Computed values

Task: estimate the HSE12s result for the orthorhombic ordered Cs₀.₂Rb₀.₈Br(100) surface (space group Immm) (9.8 Å thick film).
Answer: electron affinity (EA) 1.4 eV

Q: What does r²SCAN+D4 give for the hexagonal dilithium peroxide(112̄0) surface (space group P6̄m2) (4.7 Å thick film)?
A: The electron affinity (EA) is 2.3 eV.

Q: What does DFT-HSE06 give for the monoclinic Cu₂ZnSiSSe₃(010) surface (space group Cm) (11.5 Å thick film)?
A: The electron affinity (EA) is 3.9 eV.

Task: estimate the DFT-PBEsol result for the tetragonal ZrMoO₄(110) surface (space group I4₁/amd) (8.8 Å thick film).
Answer: electron affinity (EA) 3.3 eV

Measurements on ZnSe (F-43m) find an electron affinity of 3.9 eV.
Task: estimate the DFT-PBEsol result for the (11-20) surface of ZnSe (space group R3m) (8.0 Å film).
Answer: electron affinity (EA) 3.7 eV

Task: estimate the DFT-r2SCAN result for the (100) surface of BaSrCdPBi (space group Cmc21) (6.9 Å film).
Answer: electron affinity (EA) 3.1 eV

Q: What does DFT-r2SCAN give for a film, in (110) orientation, of Mg₂Cr₂O₇ (approximately 15 Å thick, indexed in the ordered unit cell, with Se on the outermost O sites)?
A: The electron affinity (EA) is 5.5 eV.

Q: What does vdW-DF2 give for the trigonal Si₄CGe₃(112̄0) surface (space group P3m1) (9.2 Å thick film)?
A: The electron affinity (EA) is 4.7 eV.